1. the reaction Ru(EtCp)2* → Ru(EtCp)* + (EtCp)* on Ru(0001) precovered with 0.6 (EtCp) per nm², 1.59 nm² cell: optB88-vdW//rev-vdW-DF2 (remark: the same calculation in rev-vdW-DF2 missed its lab check on clean surfaces' barriers; DFT didn't follow the whole path) transition-state energy relative to the adsorbed reactant 1.41 eV
2. MoO2Br2(a) → MoO2Br(a) + Br(a) on the Mo(110) surface with a preadsorbed oxygen density of 10.7 atoms/nm², surface cell area 1.12 nm²: rev-vdW-DF2 (remark: this method missed its lab check on clean surfaces' barriers; the layer rearranges into a higher form than its reference, and a lower one may exist; it may split as it lands; the layer has a lower arrangement that the search missed; the barrier may be too high, as the path starts above the reactants' lowest state) transition-state energy relative to the adsorbed reactant 0.67 eV
3. ligand-dissociation step Rh(CH3C(O)CHC(CH2)O)* ⟶ Rh* + CH3C(O)CHC(CH2)O* at the Rh(211) surface: r2SCAN+rVV10//rev-vdW-DF2 (remark: the same calculation in rev-vdW-DF2 missed its lab check; the barrier may be far too high, as the path may not begin at the reactant's lowest pose; the slab's lower magnetic state isn't used) transition-state energy relative to the adsorbed reactant 1.02 eV
4. the reaction BC* → B* + C* on Ir(211): rev-vdW-DF2 (remark: this method missed its lab check) transition-state energy relative to the adsorbed reactant 0.83 eV
5. dissociation of adsorbed RuI2 into adsorbed RuI and adsorbed I on the Ru/Si-terminated (110) surface of CsCl-type RuSi: RPBE//rev-vdW-DF2 transition-state energy relative to the adsorbed reactant 0.62 eV
6. the reaction SiI2CH3* → CH3* + SiI2* on Si-terminated tetragonal MoSi2(112): optB88-vdW//rev-vdW-DF2 (remark: the same calculation in rev-vdW-DF2 missed its lab check; only an estimate, as no saddle converged) transition-state energy relative to the adsorbed reactant 1.16 eV